Calculated properties

When a neutral O vacancy in MgCr2O4 (space group I41/amd) (28-atom cell) is calculated with GGA-PBE, the total magnetic moment per cell is 0.000 μB and the maximum site-projected spin moment is 3.179 μB.